Simulation summary

According to DFT-r2SCAN, BiPd2Te (P-6m2) has an incompressibility of 103 GPa. At the r2SCAN+rVV10 level, KAgTe (P4/nmm) shows an incompressibility of 28 GPa. According to DFT-r2SCAN, NZr2 (P4_2/mnm) has an incompressibility of 184 GPa. At the r2SCAN+rVV10 level, Li3AgSn (R3m) shows an incompressibility of 41 GPa. According to DFT-r2SCAN, FGaO (P4_12_12) has an incompressibility of 93 GPa. According to DFT-r2SCAN, CuNi2O4 (P-1) has an incompressibility of 151 GPa. At the DFT-r2SCAN level, CaBi6O4(PO4)4 (P-1) shows an incompressibility of 69 GPa. According to r2SCAN+U, CaMg7Ni16O32 (I-42m) has an incompressibility of 163 GPa. At the DFT-PBEsol level, Al2SnTi5 (I4/mmm) shows an incompressibility of 122 GPa. At the DFT-r2SCAN level, Al16Ga7In8MnO48 (C2) shows an incompressibility of 124 GPa. According to DFT-r2SCAN, RuSiSr (P4/nmm) has an incompressibility of 33 GPa. According to DFT-r2SCAN, Au2BaZn3 (C2/m) has an incompressibility of 60 GPa. At the DFT-PBEsol level, Ni2VAl (Fm-3m) shows an incompressibility of 201 GPa. According to DFT-r2SCAN, BNb2 (I4/mcm) has an incompressibility of 228 GPa. According to DFT-r2SCAN, N5Zr4 (C2/m) has an incompressibility of 217 GPa. According to DFT-r2SCAN, Ca2ScPt7As3 (I-4m2) has an incompressibility of 143 GPa. At the DFT-r2SCAN level, CuRu4Ta3 (Im-3m) shows an incompressibility of 266 GPa. According to DFT-r2SCAN, Ta4Tc (I4/m) has an incompressibility of 226 GPa. According to DFT-r2SCAN, Ga3GeLa4 (Pmm2) has an incompressibility of 53 GPa. At the r2SCAN+rVV10 level, SrCuZnAs2 (P3m1) (no spin) shows an incompressibility of 68 GPa. According to r2SCAN+rVV10, ErInTe2 (R-3m) has an incompressibility of 35 GPa. At the DFT-r2SCAN level, Al2Ga2GeO8 (C2/m) shows an incompressibility of 181 GPa. At the DFT-r2SCAN level, MoN2Ti (P-6m2) shows an incompressibility of 325 GPa. According to r2SCAN+rVV10, Ba15MnP48 (P1) has an incompressibility of 44 GPa.